compound, case, method, remark, thermodynamic threshold energy at 0 K [eV]
F atom elimination from CF₃ upon gas-phase electron capture to leave the CF₂⁻ anion, -, PBE0-D3(BJ)//ωB97X-D3(BJ), not checked against measurements, 3.54
gas-phase dissociative ionization e⁻ + AlMe(acac) → Al(acac) + CH3⁺ + 2 e⁻, acac: acetylacetonato, r2SCAN-D4//ωB97X-D3(BJ), not checked against measurements, 12.19
gas-phase dissociative ionization e⁻ + OEt → MeCHO + H⁺ + 2 e⁻, parent molecule: ethoxyl radical, B2GP-PLYP-D3(BJ)//ωB97X-D3(BJ), not checked against measurements; a structure keeps a stray imaginary mode, 14.19
electron-impact ion-pair formation from gas-phase CF₃OCF=CF₂ giving CF₃OCFCF⁺ and F⁻, parent molecule: perfluoro(methyl vinyl ether), PBE0-D3(BJ)//ωB97X-D3(BJ), not checked against measurements; a ground state's spin is unsure, 11.51
the gas-phase dissociative electron attachment e⁻ + Ir(MeCp) → Ir + MeCp⁻, -, B2GP-PLYP-D3(BJ)//ωB97X-D3(BJ), "not checked against measurements; includes a large, rough spin-orbit shift", 1.39
gas-phase dissociative electron attachment e⁻ + Si(iPr)Cl2 → SiCl2⁻ + iPr, -, r2SCAN-D4//ωB97X-D3(BJ), not checked against measurements, 0.45
gas-phase dissociative electron attachment e⁻ + AlCl2(OPh) → AlCl2 + OPh⁻, -, PBE0-D3(BJ)//ωB97X-D3(BJ), not checked against measurements, 1.71
gas-phase dissociative electron attachment e⁻ + Hf(SiMe3)(OMe)3 → Hf(OMe)3⁻ + SiMe3, -, B2GP-PLYP-D3(BJ)//ωB97X-D3(BJ), not checked against measurements, 2.50
gas-phase ion-pair formation e⁻ + B(OEt)2 → B(OEt)⁻ (as loosely held pieces) + OEt⁺ (rearranged) + e⁻, -, r2SCAN-D4//ωB97X-D3(BJ), not checked against measurements, 9.12
gas-phase dissociative electron attachment e⁻ + acnac → CH3C(O)CHC(CH3)NCH2 + H⁻, parent molecule: the neutral radical of the 4-methylamino-3-penten-2-onato ligand, ωB97M-V//ωB97X-D3(BJ), not checked against measurements, 1.17
gas-phase dissociative electron attachment e⁻ + PbMe4 → PbMe3 + CH3⁻, -, CCSD(T)//ωB97X-D3(BJ), not checked against measurements, 2.42
gas-phase dissociative ionization e⁻ + InMe2(nPr) → InMe(nPr) + CH3⁺ + 2 e⁻, -, PBE0-D3(BJ)//ωB97X-D3(BJ), not checked against measurements, 12.58